Simulation summary

Formula & Symmetry & System & Theory & Result \\
\hline
Ru3NbTi2 & No. 123 & - & r²SCAN & lattice constant a 3.083 Å; lattice constant c 9.365 Å; density 9.174 g/cm³; mean distance to the nearest neighbour 2.665 Å; shortest distance between two atoms 2.648 Å \\
InGaSSe & - & Mg substituting for Ga in a sheet, 1 in 9 & r²SCAN & lattice constant a 3.842 Å; height between the outermost atoms 5.009 Å; mean distance from the doped site to its 4 nearest neighbours 2.624 Å; change in area per atom 1.513 % \\
Sr3Au2In7 & C2/m & - & r²SCAN & lattice constant a 10.79 Å; lattice constant b 6.242 Å; lattice constant c 10.17 Å \\
Ga2CuRh4Y & No. 123 & Sn at the Ga position (Sn_Ga) (14-fold site), 1 in 8 & r²SCAN & lattice constant a 4.364 Å; lattice constant c 6.247 Å; mean distance from the doped site to its 14 nearest neighbours 2.937 Å; change in volume per atom 1.190 % \\
aluminum & No. 225 & Ta at a substitutional site (Ta_Al), 3.7% Ta & r²SCAN & lattice constant a 4.000 Å; mean distance from the doped site to its 12 nearest neighbours 2.800 Å; change in volume per atom 0.452 % \\
Pd6Ba2BAs & No. 12 & - & r²SCAN & lattice constant a 10.46 Å; lattice constant b 6.039 Å; lattice constant c 7.102 Å \\
AlGa2CrO6 & No. 146 & Ni at the Cr position (Ni_Cr), 1 in 4 & r²SCAN & lattice constant a 4.926 Å; lattice constant c 13.34 Å; mean distance from the doped site to its 6 nearest neighbours 2.016 Å; change in volume per atom -0.314 % \\
Ca7Mg2N6 & C2/m & O substituting for N (5-fold site), 1 in 12 & HSE & lattice constant a 6.056 Å; lattice constant b 12.60 Å; lattice constant c 6.400 Å; mean distance from the doped site to its 5 nearest neighbours 2.377 Å; change in volume per atom -0.096 % \\
In5N2PAs2 & No. 8 & Sn at the As position (Sn_As), 1 in 6 & r²SCAN & lattice constant a 6.834 Å; lattice constant b 20.33 Å; lattice constant c 3.890 Å; mean distance from the doped site to its 4 nearest neighbours 2.742 Å; change in volume per atom 1.233 % \\
GaAg3Pd12 & No. 123 & Cu at the Ag position (Cu_Ag) (site 1 of 2), 1 in 6 & r²SCAN & lattice constant a 3.956 Å; lattice constant c 15.48 Å; mean distance from the doped site to its 12 nearest neighbours 2.749 Å; change in volume per atom -1.030 % \\
α-tungsten trioxide & No. 130 & Ce at the W position (Ce_W), 25% Ce & GGA-PBEsol & lattice constant a 5.414 Å; lattice constant c 8.127 Å; mean distance from the doped site to its 5 nearest neighbours 2.193 Å; change in volume per atom 9.868 % \\
La4Mg3 & No. 65 & Al at the Mg position (Al_Mg), 1 in 12 & r²SCAN & lattice constant a 6.168 Å; lattice constant b 10.63 Å; lattice constant c 6.744 Å; mean distance from the doped site to its 4 nearest neighbours 3.045 Å; change in volume per atom -1.401 % \\